First-principles data

Within RPBE, the (001) surface of Ca2Zn [I4/mmm] is found to have a nitrogen adsorption energy calculated with the RPBE functional of -0.42 eV.